Simulation summary

Ta(110) surface, no adsorbates or surface termination groups, reaction Ni(CO)4 → Ni(CO)3* + CO* (dissociative adsorption), 1.23 nm² supercell
functional: rev-vdW-DF2//r2SCAN+rVV10
remark: not checked against measurements
precursor-state adsorption energy before reaction (negative = bound): -6.36 eV
reaction energy relative to the separated reactants: -5.99 eV
reaction energy relative to the separated reactants, product at the best site found: -7.24 eV